Computed values

single W adatom on the Cu(111) surface alloy with 25 at.% Ti in the outermost layer by DFT-PBEsol (remark: the same calculation in r2SCAN+rVV10 missed its lab check on metal adatoms; the adatom is metastable, as it's lower once it enters or rearranges the surface; the added element's arrangement is assumed) => adatom adsorption energy, E_ads = E(slab+atom) − E(slab) − E(atom) -4.634 eV
a single Fe adatom on Ru(0001), with a full layer of H in fcc hollows by RPBE (remark: the same calculation in r2SCAN+rVV10 missed its lab check on metal adatoms) => adatom adsorption energy, E_ads = E(slab+atom) − E(slab) − E(atom) -2.655 eV
Zn₁ on H-passivated diamond(111) (one H per top C atom) by rev-vdW-DF2 (remark: the same calculation in r2SCAN+rVV10 missed its lab check on metal adatoms) => adatom adsorption energy, E_ads = E(slab+atom) − E(slab) − E(atom) -0.116 eV
a single In adatom on Pt(100) by r2SCAN+rVV10 (remark: this method missed its lab check on metal adatoms) => adatom adsorption energy, E_ads = E(slab+atom) − E(slab) − E(atom) -4.857 eV
Mn/ML-WS2 (single adatom) at 1.5% biaxial tension by r2SCAN+rVV10 (remark: this method missed its lab check on metal adatoms; may depend on the cell and k-mesh; functionals disagree on its spin) => adatom adsorption energy, E_ads = E(slab+atom) − E(slab) − E(atom) -0.719 eV
adsorbed H monomer on clean TaN(100) (cubic, distorted) by rev-vdW-DF2 (remark: not checked against measurements; a soft, vacancy-free slab, unlike the real crystal) => adatom adsorption energy, E_ads = E(slab+atom) − E(slab) − E(atom) -2.882 eV
single Pb atom adsorbed on Si(111) with a monolayer of F (one atop each top-layer Si atom) by rev-vdW-DF2 (remark: the same calculation in r2SCAN+rVV10 missed its lab check on metal adatoms; the adatom is metastable, as it's lower once it enters or rearranges the surface; an idealized termination) => adatom adsorption energy, E_ads = E(slab+atom) − E(slab) − E(atom) -1.234 eV
Ga_1 on clean InP(110) by HSE06+D3(BJ)//r2SCAN+rVV10 (remark: the same calculation in r2SCAN+rVV10 missed its lab check on metal adatoms) => adatom adsorption energy, E_ads = E(slab+atom) − E(slab) − E(atom) -2.040 eV